Task: estimate the DFT (r2SCAN) result for Cr on Ga's site in InGaZnO4 in P2/m (with its cations ordered, in its lowest form at each charge) (remark: the supercell may bias an open shell's anisotropy; not checked against measurements).
Answer: dE_f/dε for biaxial strain in the (001) plane, tension positive, q = 0 -36 meV/% and formation energy change per unit tensile strain under [100] uniaxial stress, defect charge 0 21 meV/%

Task: estimate the hybrid DFT (HSE06) result for a nitrogen atom occupying an oxygen lattice site in sapphire (alumina) (in its lowest form at each charge) (remark: the supercell may bias an open shell's anisotropy; not checked against measurements).
Answer: dE_f/dε for biaxial strain in the (001) plane, tension positive, q = 0 -61 meV/%, strain derivative of the defect formation energy for uniaxial stress along [100] (tensile strain positive), charge state 0, minimum over defect orientations -43 meV/% and strain derivative of the defect formation energy for uniaxial stress along [100] (tensile strain positive), charge state 0, maximum over defect orientations -11 meV/%

Q: What does hybrid DFT (HSE06) give for Cr on Hf's site in monoclinic HfO2 in P21/c (in its lowest form at each charge) (remark: the supercell may bias an open shell's anisotropy; not checked against measurements)?
A: The strain derivative of the defect formation energy, dE_f/dε, for biaxial tension in the (001) plane, q = -1, E_F at the VBM is 71 meV/% and the dE^f/dε under [100] uniaxial tension, charge state -1, E_F = E_V is -24 meV/%.

Task: estimate the DFT (r2SCAN) result for an iron atom occupying a zirconium lattice site in monoclinic zirconia (in its lowest form at each charge) (remark: the supercell may bias an open shell's anisotropy; not checked against measurements).
Answer: strain derivative of the defect formation energy, dE_f/dε, for biaxial tension in the (001) plane, q = -1, E_F at the VBM 46 meV/% and dE^f/dε under [100] uniaxial tension, charge state -1, E_F = E_V -24 meV/%